First-principles data

Formula & System & Functional & Remark & Minimum segregation energy over all sites, relative to a substitutional site in bulk RuAl (negative if bound) [eV] \\
\hline
Cu_Ru substitutional defect at the Σ7 (321)[-111] symmetric tilt GB in RuAl (CsCl type) & one solute atom per 1.00 nm² & DFT (PBEsol) & not checked against measurements & -0.62 \\